According to PBEsol + Boltzmann transport with a constant mean free path, fcc caesium (crystal structure from r2SCAN) (remark: the same calculation in r2SCAN missed its lab check) has a Hall carrier concentration n_H at 295 K (from the magnitude of the mean R_H) of 1.01 ×10²² cm⁻³ and a Hall mobility at 295 K divided by the mean free path in nm of 1.94 cm²/Vs.
According to r2SCAN + Boltzmann transport with a constant mean free path, YCo2Si2 (No. 139) (crystal structure from r2SCAN) (remark: this method missed its lab check) has a Hall carrier concentration n_H at 295 K (from the magnitude of the mean R_H) of 5.33 ×10²² cm⁻³ and a Hall mobility at 295 K divided by the mean free path in nm of 0.784 cm²/Vs.
According to PBEsol + Boltzmann transport with a constant mean free path, ZrCo3B2 (R-3m) (r2SCAN structure) (remark: the same calculation in r2SCAN missed its lab check; so anisotropic that a polycrystal's value can lie far from the mean) has a Hall carrier concentration n_H at 295 K (from the magnitude of the mean R_H) of 3.34 ×10²² cm⁻³ and a Hall mobility at 295 K divided by the mean free path in nm of 1.07 cm²/Vs.
According to PBEsol + Boltzmann transport with a constant mean free path, TaOsTe4 (No. 31) (r2SCAN-relaxed structure, a < b < c) (remark: the same calculation in r2SCAN missed its lab check; without dispersion, so weakly bound layers or chains may lie too far apart; so anisotropic that a polycrystal's value can lie far from the mean) has a Hall carrier concentration n_H at 295 K (from the magnitude of the mean R_H) of 0.414 ×10²² cm⁻³ and a Hall mobility at 295 K divided by the mean free path in nm of 2.32 cm²/Vs.
At the LAK + Boltzmann transport with a constant mean free path level, LaAuIn (No. 189) (crystal structure from r2SCAN) (remark: the same calculation in r2SCAN missed its lab check; so anisotropic that a polycrystal's value can lie far from the mean) shows a Hall carrier concentration n_H at 295 K (from the magnitude of the mean R_H) of 0.834 ×10²² cm⁻³ and a Hall mobility at 295 K divided by the mean free path in nm of 2.65 cm²/Vs.
According to r2SCAN + Boltzmann transport with a constant mean free path, C15 Al2Sc (Fd-3m) (r2SCAN structure) (remark: this method missed its lab check) has a Hall carrier concentration n_H at 295 K (from the magnitude of the mean R_H) of 2.10 ×10²² cm⁻³ and a Hall mobility at 295 K divided by the mean free path in nm of 2.15 cm²/Vs.
At the PBEsol + Boltzmann transport with a constant mean free path level, L10 PtZn (No. 123) (crystal structure from r2SCAN) (remark: the same calculation in r2SCAN missed its lab check) shows a Hall carrier concentration n_H at 295 K (from the magnitude of the mean R_H) of 5.32 ×10²² cm⁻³ and a Hall mobility at 295 K divided by the mean free path in nm of 1.10 cm²/Vs.
At the LAK + Boltzmann transport with a constant mean free path level, TaPt2 (No. 63) (r2SCAN-relaxed structure, c < b < a) (remark: the same calculation in r2SCAN missed its lab check) shows a Hall carrier concentration n_H at 295 K (from the magnitude of the mean R_H) of 5.08 ×10²² cm⁻³ and a Hall mobility at 295 K divided by the mean free path in nm of 0.763 cm²/Vs.
According to HSE06 + Boltzmann transport with a constant mean free path, ScNi2Ga (Fm-3m) (r2SCAN structure) (remark: the same calculation in r2SCAN missed its lab check) has a Hall carrier concentration n_H at 295 K (from the magnitude of the mean R_H) of 6.51 ×10²² cm⁻³ and a Hall mobility at 295 K divided by the mean free path in nm of 1.12 cm²/Vs.
At the LAK + Boltzmann transport with a constant mean free path level, MgNi6Si6 (P6/mmm) (r2SCAN structure) (remark: the same calculation in r2SCAN missed its lab check; so anisotropic that a polycrystal's value can lie far from the mean) shows a Hall carrier concentration n_H at 295 K (from the magnitude of the mean R_H) of 2.24 ×10²² cm⁻³ and a Hall mobility at 295 K divided by the mean free path in nm of 1.86 cm²/Vs.
According to r2SCAN+SOC + Boltzmann transport with a constant mean free path, YRh2Ge2 (I4/mmm) (r2SCAN structure) (remark: the same calculation in r2SCAN missed its lab check) has a Hall carrier concentration n_H at 295 K (from the magnitude of the mean R_H) of 2.56 ×10²² cm⁻³ and a Hall mobility at 295 K divided by the mean free path in nm of 1.49 cm²/Vs.
According to r2SCAN+SOC + Boltzmann transport with a constant mean free path, Ca6Cu2Sn7 (No. 12) (relaxed using the r2SCAN functional, b the shortest axis and a the longest) (remark: the same calculation in r2SCAN missed its lab check; so anisotropic that a polycrystal's value can lie far from the mean) has a Hall carrier concentration n_H at 295 K (from the magnitude of the mean R_H) of 0.570 ×10²² cm⁻³ and a Hall mobility at 295 K divided by the mean free path in nm of 3.48 cm²/Vs.
At the PBEsol + Boltzmann transport with a constant mean free path level, m-tantalum trisulphide (crystal structure from r2SCAN, cell edges b, a, c in order of increasing length) (remark: the same calculation in r2SCAN missed its lab check; without dispersion, so weakly bound layers or chains may lie too far apart; so anisotropic that a polycrystal's value can lie far from the mean; numerically unsure, as it hardly conducts in one direction) shows a Hall carrier concentration n_H at 295 K (from the magnitude of the mean R_H) of 0.0900 ×10²² cm⁻³.
According to r2SCAN + Boltzmann transport with a constant mean free path, Pt5SnP (P4/mmm) (r2SCAN structure) (remark: this method missed its lab check; the lattice has imaginary phonons at 295 K in one or more functionals) has a Hall carrier concentration n_H at 295 K (from the magnitude of the mean R_H) of 2.24 ×10²² cm⁻³ and a Hall mobility at 295 K divided by the mean free path in nm of 1.64 cm²/Vs.
According to PBEsol + Boltzmann transport with a constant mean free path, CsCl-type ScIr (crystal structure from r2SCAN) (remark: the same calculation in r2SCAN missed its lab check) has a Hall carrier concentration n_H at 295 K (from the magnitude of the mean R_H) of 2.92 ×10²² cm⁻³ and a Hall mobility at 295 K divided by the mean free path in nm of 0.840 cm²/Vs.
At the r2SCAN+SOC + Boltzmann transport with a constant mean free path level, CaPtSi (No. 198) (crystal structure from r2SCAN) (remark: the same calculation in r2SCAN missed its lab check) shows a Hall carrier concentration n_H at 295 K (from the magnitude of the mean R_H) of 0.703 ×10²² cm⁻³ and a Hall mobility at 295 K divided by the mean free path in nm of 2.29 cm²/Vs.
According to LAK + Boltzmann transport with a constant mean free path, hexagonal barium zirconium selenide (crystal structure from r2SCAN) (remark: the same calculation in r2SCAN missed its lab check; without dispersion, so weakly bound layers or chains may lie too far apart; its Fermi surface is small, so slight doping could change this greatly; it has a gap, or nearly one, in some functional, so may be no metal; the mean Hall coefficient's sign depends on the scattering that is assumed; may not be converged) has a Hall carrier concentration n_H at 295 K (from the magnitude of the mean R_H) of 0.00180 ×10²² cm⁻³ and a Hall mobility at 295 K divided by the mean free path in nm of 11.1 cm²/Vs.
At the HSE06 + Boltzmann transport with a constant mean free path level, YZn3 (Pnma) (r2SCAN structure, axes b < a < c) (remark: the same calculation in r2SCAN missed its lab check) shows a Hall carrier concentration n_H at 295 K (from the magnitude of the mean R_H) of 2.17 ×10²² cm⁻³ and a Hall mobility at 295 K divided by the mean free path in nm of 1.63 cm²/Vs.
According to PBEsol + Boltzmann transport with a constant mean free path, B1 lanthanum monoantimonide (crystal structure from r2SCAN) (remark: the same calculation in r2SCAN missed its lab check; without dispersion, so weakly bound layers or chains may lie too far apart) has a Hall carrier concentration n_H at 295 K (from the magnitude of the mean R_H) of 0.234 ×10²² cm⁻³ and a Hall mobility at 295 K divided by the mean free path in nm of 2.24 cm²/Vs.
According to LAK + Boltzmann transport with a constant mean free path, elemental sodium (No. 229) (crystal structure from r2SCAN) (remark: the same calculation in r2SCAN missed its lab check) has a Hall carrier concentration n_H at 295 K (from the magnitude of the mean R_H) of 2.66 ×10²² cm⁻³ and a Hall mobility at 295 K divided by the mean free path in nm of 1.65 cm²/Vs.
According to HSE06 + Boltzmann transport with a constant mean free path, BaSn5 (No. 191) (crystal structure from r2SCAN) (remark: the same calculation in r2SCAN missed its lab check; so anisotropic that a polycrystal's value can lie far from the mean) has a Hall carrier concentration n_H at 295 K (from the magnitude of the mean R_H) of 9.56 ×10²² cm⁻³ and a Hall mobility at 295 K divided by the mean free path in nm of 0.504 cm²/Vs.
At the HSE06 + Boltzmann transport with a constant mean free path level, BaTl4 (No. 12) (relaxed using the r2SCAN functional, b the shortest axis and a the longest) (remark: the same calculation in r2SCAN missed its lab check) shows a Hall carrier concentration n_H at 295 K (from the magnitude of the mean R_H) of 1.12 ×10²² cm⁻³ and a Hall mobility at 295 K divided by the mean free path in nm of 2.07 cm²/Vs.
At the PBEsol + Boltzmann transport with a constant mean free path level, ScNiGe (No. 62) (crystal structure from r2SCAN, cell edges b, a, c in order of increasing length) (remark: the same calculation in r2SCAN missed its lab check; so anisotropic that a polycrystal's value can lie far from the mean) shows a Hall carrier concentration n_H at 295 K (from the magnitude of the mean R_H) of 2.26 ×10²² cm⁻³ and a Hall mobility at 295 K divided by the mean free path in nm of 1.67 cm²/Vs.
At the r2SCAN+SOC + Boltzmann transport with a constant mean free path level, Ta2Te3 (No. 12) (relaxed using the r2SCAN functional, b the shortest axis and a the longest) (remark: the same calculation in r2SCAN missed its lab check; without dispersion, so weakly bound layers or chains may lie too far apart; so anisotropic that a polycrystal's value can lie far from the mean) shows a Hall carrier concentration n_H at 295 K (from the magnitude of the mean R_H) of 0.392 ×10²² cm⁻³ and a Hall mobility at 295 K divided by the mean free path in nm of 2.60 cm²/Vs.
According to PBEsol + Boltzmann transport with a constant mean free path, WAl12 (No. 204) (crystal structure from r2SCAN) (remark: the same calculation in r2SCAN missed its lab check) has a Hall carrier concentration n_H at 295 K (from the magnitude of the mean R_H) of 1.18 ×10²² cm⁻³ and a Hall mobility at 295 K divided by the mean free path in nm of 2.37 cm²/Vs.
According to LAK + Boltzmann transport with a constant mean free path, BaMg2Si2 (I4/mmm) (r2SCAN structure) (remark: the same calculation in r2SCAN missed its lab check) has a Hall carrier concentration n_H at 295 K (from the magnitude of the mean R_H) of 0.201 ×10²² cm⁻³ and a Hall mobility at 295 K divided by the mean free path in nm of 3.68 cm²/Vs.
According to LAK + Boltzmann transport with a constant mean free path, BaSi2 (P6/mmm) (r2SCAN structure) (remark: the same calculation in r2SCAN missed its lab check; the lattice has imaginary phonons at 295 K in one or more functionals; so anisotropic that a polycrystal's value can lie far from the mean) has a Hall carrier concentration n_H at 295 K (from the magnitude of the mean R_H) of 5.22 ×10²² cm⁻³ and a Hall mobility at 295 K divided by the mean free path in nm of 0.918 cm²/Vs.
According to PBEsol + Boltzmann transport with a constant mean free path, BaTl2 (P63/mmc) (r2SCAN structure) (remark: the same calculation in r2SCAN missed its lab check; the mean Hall coefficient's sign depends on the scattering that is assumed) has a Hall carrier concentration n_H at 295 K (from the magnitude of the mean R_H) of 0.162 ×10²² cm⁻³ and a Hall mobility at 295 K divided by the mean free path in nm of 5.15 cm²/Vs.
At the r2SCAN + Boltzmann transport with a constant mean free path level, Lu2Ni2In (No. 127) (crystal structure from r2SCAN) (remark: this method missed its lab check; the bands' parts of the mean Hall coefficient nearly cancel, so unequal scattering could change even its sign) shows a Hall carrier concentration n_H at 295 K (from the magnitude of the mean R_H) of 9.45 ×10²² cm⁻³ and a Hall mobility at 295 K divided by the mean free path in nm of 0.423 cm²/Vs.
According to PBEsol + Boltzmann transport with a constant mean free path, L21 Au2ZrIn (crystal structure from r2SCAN) (remark: the same calculation in r2SCAN missed its lab check) has a Hall carrier concentration n_H at 295 K (from the magnitude of the mean R_H) of 1.41 ×10²² cm⁻³ and a Hall mobility at 295 K divided by the mean free path in nm of 3.07 cm²/Vs.
At the r2SCAN + Boltzmann transport with a constant mean free path level, Li2Si (No. 166) (crystal structure from r2SCAN) (remark: this method missed its lab check; so anisotropic that a polycrystal's value can lie far from the mean) shows a Hall carrier concentration n_H at 295 K (from the magnitude of the mean R_H) of 1.89 ×10²² cm⁻³ and a Hall mobility at 295 K divided by the mean free path in nm of 1.43 cm²/Vs.
According to PBEsol + Boltzmann transport with a constant mean free path, Zr3Al2 (No. 136) (crystal structure from r2SCAN) (remark: the same calculation in r2SCAN missed its lab check; so anisotropic that a polycrystal's value can lie far from the mean) has a Hall carrier concentration n_H at 295 K (from the magnitude of the mean R_H) of 3.73 ×10²² cm⁻³ and a Hall mobility at 295 K divided by the mean free path in nm of 0.964 cm²/Vs.